Simulation summary

ωB97M-V/SMD//B3LYP-D4 predicts that Si-O bond breaking by HCl(aq) in SiO₂ modeled as a Si(OH)₃-OSiH₃ cluster (3 further explicit waters, etchant at 1 mol/L, its parts already together, associative path) (remark: this method missed its lab check; a structure keeps a stray imaginary mode) has an electronic energy ΔE of the addition intermediate referenced to the free reactants of 19.9 kJ/mol.
ωB97M-V/SMD//B3LYP-D4 gives the aqueous Si(OH)₃-C(SiH₃)₃ + H₃O⁺ acid hydrolysis reaction (Si–C cleavage, cluster model of SiC or SiCO) (3 further explicit waters, etchant at 1 mol/L, associative path) (remark: this method missed its lab check; a structure keeps a stray imaginary mode; probably too high, as the hydronium must stay beside the bond) an electronic energy ΔE of the addition intermediate referenced to the free reactants of 21.3 kJ/mol.